Simulation summary

## orthorhombic SrYPd2In4 (space group Amm2)
r2SCAN meta-GGA results
enthalpy of formation: -0.70 eV per atom

## hexagonal CuIn (space group P6/mmm)
r2SCAN meta-GGA results
enthalpy of formation: -0.06 eV per atom

## orthorhombic Ca6Pt5Ag (space group Cmmm)
r2SCAN meta-GGA results
average Bader charge of Ca: 1.37 e
average Bader charge of Pt: -1.49 e
average Bader charge of Ag: -0.73 e

## CsNiPO4·6H2O (space group F-43m)
HSE06 hybrid DFT results
calculated min. direct gap: 6.48 eV

## AgZrF6 (space group P-1)
r2SCAN meta-GGA results
G: 12.0 GPa
Young's modulus (Y): 28.0 GPa
Poisson's ratio ν: 0.17
D_calc: 4.20 g/cc
bulk modulus (K): 9.9 GPa
universal elastic anisotropy (AU): 8.2

## cubic Ta4Co2C (space group Fd-3m)
r2SCAN meta-GGA results
number of 5d electrons per tantalum atom in filled states: 4.0
tantalum 5d band centre (filled states only, Fermi level at zero): -2.68 eV
number of 3d electrons per cobalt atom in filled states: 7.7
cobalt 3d band centre (filled states only, Fermi level at zero): -2.33 eV
number of 2p electrons per carbon atom in filled states: 3.4
carbon 2p band centre (filled states only, Fermi level at zero): -4.56 eV

## orthorhombic YCu6Zn6 (space group Immm)
r2SCAN meta-GGA results
interband ε2 at 0.5 eV: 178
interband ε2 at 0.75 eV: 93
interband ε2 at 1 eV: 52
interband ε2 at 1.25 eV: 28
interband ε2 at 1.5 eV: 18
interband ε2 at 2 eV: 12

## monoclinic Ca2ScSbO6 (space group C2/m)
HSE06 hybrid DFT results
calculated min. direct gap: 5.53 eV
calculated Eg^SOC: 5.53 eV
calculated SOC-corrected minimum direct gap: 5.53 eV

## SrNiCuSi (space group P-6m2)
r2SCAN meta-GGA results
ρλ along the worst axis: 82.3 ×10⁻¹⁶ Ω m²

## Pt2AuSn4 (space group R-3m)
r2SCAN meta-GGA results
stiffness matrix element C11: 144 GPa
stiffness matrix element C12: 90.7 GPa
stiffness matrix element C13: 69.8 GPa
stiffness matrix element C33: 199 GPa
stiffness matrix element C44: 21.0 GPa
stiffness matrix element C14: -7.2 GPa

## Sc2Pd5In (space group Pbam)
r2SCAN meta-GGA results
average Bader charge of Sc: 1.66 e
average Bader charge of Pd: -0.73 e
average Bader charge of In: 0.34 e

## monoclinic La4ZnIn (space group C2/m)
r2SCAN meta-GGA results
magnetic moment: 0.41 μB/atom

## tetragonal Mg2Ni5GaB2 (space group P4/mbm)
r2SCAN meta-GGA results
width of the hyperbolic frequency range: 0.00 eV
average imaginary part of the interband relative permittivity (800–2500 nm): 37

## monoclinic K2UGeS4 (space group P2/m)
HSE06 hybrid DFT results
calculated min. direct gap: 2.40 eV

## tetragonal Fr3KPo2 (space group P-4m2)
r2SCAN+rVV10 results
principal EFG component Vzz at the K site: 0.27 ×10²¹ V/m²
asymmetry parameter of the electric field gradient at K: 0.00
size of the K NMR quadrupolar coupling CQ: 0.393 MHz
K NQR frequency ν_NQR (highest line): 0.196 MHz
principal EFG component Vzz at the Po site: 12.3 ×10²¹ V/m²
asymmetry parameter of the electric field gradient at Po: 0.98

## CH5NaO6P2 (space group P21/c)
r2SCAN+rVV10 results
number of 1s electrons per hydrogen atom in filled states: 0.5
occupied H 1s band centre relative to the VBM: -5.63 eV
number of 2p electrons per carbon atom in filled states: 3.6
occupied C 2p band centre relative to the VBM: -3.68 eV
number of 3p electrons per phosphorus atom in filled states: 1.2
occupied P 3p band centre relative to the VBM: -4.85 eV